Calculated properties

TiNbCCl2 [P3m1, No. 156] by r2SCAN => magnetization M 0.00 μB/atom
Ca4AsCl5 [R-3m, No. 166] by r²SCAN with independent particles and HSE06's gap, where absorption reaches 1 per μm => photon energy at α = 1 × 10⁴ cm⁻¹ 3.12 eV